According to r2SCAN+D3(BJ)-ATM, rhombohedral MgCdZnMoO₆ (No. 146) (remark: doubtful) has an electron effective mass of 1.58 electron masses.
At the r²SCAN level, Ag2In (C2/c) shows a lattice constant a of 8.981 Å, a lattice constant b of 5.208 Å, a lattice constant c of 5.760 Å, a density of 9.684 g/cm³, a mean distance to the nearest neighbour of 2.928 Å and a β of the conventional cell of 122.7 °.
At the HSE06 level, tetragonal MnFe₂Ru (No. 139) shows a density of states within about 0.2 eV of the Fermi level of 0.913 states/eV per atom and a mean Fermi velocity of 4.113 10⁵ m/s.
According to r²SCAN, orthorhombic Zr₂HfN (No. 71) (at the lattice parameters of Zr₂TiN) has an electron-phonon coupling constant λ of 0.402 and an electrons' mean free path at 300 K of 5.462 nm.